Simulation summary

We ran HSE06 on r²SCAN geometries on an O atom (bonded to 2 In and 2 Ga; 3.41 Å from the defect) at interstitial H (charge -1; as a hydroxyl; nearest metals Zn at 2.3 Å, Ga at 2.3 Å, In at 2.5 Å, Ga at 2.8 Å and Ga at 3.0 Å) in non-crystalline In–Ga–Zn oxide with [In]:[Ga]:[Zn] = 1:4:1 (remark: such values missed their lab check; a learned potential made the glass; metals trap two of the electrons, and in HSE06 such forms are almost never as stable as charge +1) and found that its quadrupole coupling C_Q of ¹⁷O is 3.92 MHz.